Simulation summary

Task: estimate the rev-vdW-DF2 result for SiH3SiHSiH3 on the Ru/Si-terminated CsCl-type RuSi(110) surface (remark: a bond is so stretched that an adsorbate may be little more than its pieces; some starts fell apart, so it may be short-lived).
Answer: net atoms-in-molecules (AIM) charge of the adsorbate 0.37 e, work-function difference between the surface with and without the adsorbate, one adsorbate per 0.97 nm² -0.40 eV and highest harmonic vibrational frequency of the adsorbate 2111 1/cm

Q: What does GGA-PBEsol give for polar orthorhombic (Pca21) ZrO2 with Ce on 6.25% of the cation sites ((111) layer under equibiaxial strain of -3%, one Zr30Ce2O64 special quasi-random cell, domain-wall-free polarization reversal through the tetragonal phase) (remark: not checked against measurements)?
A: The activation barrier for ferroelectric switching is 24.0 meV per formula unit, the end-point energy difference of the switching path (final minus initial) at fixed dopant arrangement is 10.1 meV per formula unit and the switched charge density along c divided by two (Ps) is 56.4 μC/cm2.

Task: estimate the scalar-relativistic CCSD(T) result for the O–Sb pair (neutral atoms, isolated) (lowest electronic state found, head-on collision, vs. center-of-mass energy) (remark: not checked against measurements).
Answer: closest-approach distance at 1000 eV 0.4706 Å and closest-approach distance at 3000 eV 0.3035 Å

Q: What does DFT-LDA give for Hf0.5Zr0.5O2:Ga (Pca2₁, 6.25% cation-site substitution, 1.56% of O sites vacant for charge balance) ((001) thin film under +1% epitaxial strain, equal biaxial, one Hf15Zr15Ga2O63 SQS supercell, single-domain, Cartesian 1 along the longest lattice vector of the polar cell, 3 along +P with fluorite as the zero of polarization) (remark: not checked against measurements)?
A: The effective thin-film piezoelectric coefficient d33,f (substrate-clamped, along the surface normal) is -4.22 pm/V.

Q: What does r²SCAN give for an interstitial Cu atom in porous organosilicate glass (SiCOH) with two methyls per three Si atoms (charge state +1, averaged over cells) (remark: not checked against measurements; the glass is a bond-switching model)?
A: The ΔE‡ for 10 Å migration from the lowest-energy site is 0.88 eV.

Task: estimate the r²SCAN result for a Zn atom (bonded to 4 O at 1.88 to 2.13 Å) in a-InGaZnO4 (low density, 5.53 g/cc) (undefected host, quenched structure no. 2) (remark: such values missed their lab check; a learned potential made the glass).
Answer: zinc-67 quadrupolar coupling C_Q 29.4 MHz and quadrupole asymmetry parameter η 0.03

Task: estimate the r²SCAN-D4//PBE0-D3(BJ) result for the gas-phase reaction Ti2I8 → 2 TiI4 (remark: not checked against measurements).
Answer: enthalpy of dissociation at 298 K 11.3 kJ mol⁻¹

Q: What does HSE06 + Boltzmann transport with a constant mean free path give for VRh3 [Pm-3m] (r2SCAN-relaxed structure) (remark: not checked against measurements)?
A: The Δρ⊥/ρ0 (orbital, averaged over three axes, Bλ = 100 T·nm) is 0.44 %, the Δρ⊥/ρ0 (orbital, averaged over three axes, Bλ = 1000 T·nm) is 24 %, the orbital magnetoresistance with field parallel to current (average of three axes, B times mean free path = 100 T nm) is 0.056 % and the orbital magnetoresistance with field parallel to current (average of three axes, B times mean free path = 1000 T nm) is 1.4 %.